Computed values

DFT-PBEsol predicts that tetragonal Ti₂Pt₂SiGe (P4̄m2) (under uniaxial strain of -3.6% in the [100] direction, other dimensions fixed) has a lowest optical phonon at the zone centre (negative if imaginary) of 115.2 cm⁻¹.
DFT-PBEsol gives Pt2Al3 (P-3m1) (-0.8% biaxial strain in the (0001) plane) a lowest optical phonon at the zone centre (negative if imaginary) of 113.2 cm⁻¹.